First-principles data

r2SCAN+rVV10 run on clean NiAl(110) surface, HfCl4 adsorbed on a full inhibitor layer of aniline (bound by aniline → C6H6N* + ½ H2; 4.3 per nm²), 0.92 nm² cell finished: shortest Hf–C distance between the molecule and an inhibitor (Hf in the molecule, C in the inhibitor) = 3.03 angstrom, vertical distance of the precursor's Hf above the undisturbed layer's highest heavy atom = 2.1 angstrom, q_Bader of the adsorbed molecule = -0.03 e